Simulation summary

Within r²SCAN, tetragonal Fe₅Al₄Si in P4/mmm is found to have a maximum on-site magnetic moment of 2.56 μB, a spontaneous magnetization of 0.26 T, an absolute DOS spin polarization at EF of 22 % and a min(E_non-FM) − EFM of -43 meV per magnetic atom.